Crystal, Space group, System, Functional, Remark, Result
IrTaO4, I41md, -, HSE06, -, volume 11.3 Å³/atom
Cd3Zn2S4Se, R3m, "uniaxial strain ∥ [11-20]: -1.5%, transverse dimensions constant", Stillinger-Weber (force field), -, lowest optical phonon at the zone centre (negative if imaginary) 48.19 cm⁻¹
HfPdCuSi2, I-4m2, -, r2SCAN, without LO-TO splitting, top optical phonon 545 cm-1
SrPbAlNbO6, F-43m, -, MS-B86bl, -, energy of formation -2.46 eV/atom